Calculated properties

dried a-SiO2 with strained, exposed Si sites and 1.4 free OH/nm², reaction O-H* + HfCl4 → O-HfCl3* + HCl at a full inhibitor layer of aniline (bound by aniline → C6H6N* + H*; 1.4 per nm²), less one molecule per cell,, 1.45 nm² cell, gas at 10 Pa / transition-state theory on ωB97M-V//r²SCAN+rVV10 (remark: not checked against measurements; one patch of a glass that a learned potential made; the slab has a lower form; with estimated vibrations) / base-10 logarithm of the unimolecular rate constant from the adsorbed state in s⁻¹ at 250 °C: -0.1
amorphous Al2O3 with 7.2×10¹⁴ OH/cm², reaction HfCp(OMe)3 → Hf(C5H5)(OMe)2* + OMe* (HfCp(OMe)3 = (cyclopentadienyl)trimethoxohafnium), 1.11 nm² cell, gas at 10 Pa / transition-state theory on ωB97M-V//r²SCAN+rVV10 (remark: r2SCAN+rVV10 missed its lab check on sticking probabilities; a lower path may exist; crowded by its periodic images; one patch of a glass that a learned potential made; the slab has a lower form; with estimated vibrations) / base-10 logarithm of the unimolecular rate constant from the adsorbed state in s⁻¹ at 250 °C: 9.2
amorphous Si3N4 with 4.3×10¹⁴ cm⁻² NH2 and 4.3×10¹⁴ cm⁻² NH, reaction [C4H8O]* + Mo(PhEt)2 → [C4H8O]Mo(PhEt)* + PhEt (Mo(PhEt)2 = bis(ethylbenzene)molybdenum) at a full inhibitor layer of butanal (bound by butanal → C4H8O*; 0.9 per nm²), 1.16 nm² cell, gas at 10 Pa / transition-state theory on optB88-vdW//r²SCAN+rVV10 (remark: not checked against measurements; crowded by its periodic images; from a constrained structure, not a true saddle; its edge-sharing tetrahedra may be unusually reactive; one patch of a glass that a learned potential made; the slab has a lower form; with estimated vibrations) / base-10 logarithm of the unimolecular rate constant from the adsorbed state in s⁻¹ at 250 °C: -8.7